Calculated properties

| Crystal | Symmetry | Case | Theory | Result |
|---|---|---|---|---|
| monoclinic Cd2CaCs2O4 | C2/m | - | HSE06 | lattice constant a 13.71 Å; lattice constant b 3.773 Å; lattice constant c 9.595 Å |
| Nb2VW9 | Immm | - | PET-OMAD-S (machine-learned potential) | volume 15.7 Å³/atom |
| trigonal AlCuW | P3112 | (0001)-oriented surface, 10.6 Å thick film | PBEsol | work function 4.59 eV |
| monoclinic NiCo2Fe3Mn6 | Cm | - | MEAM (force field) | transverse speed of sound in a polycrystal 2.503 km/s; elastic Debye temperature 368.6 K |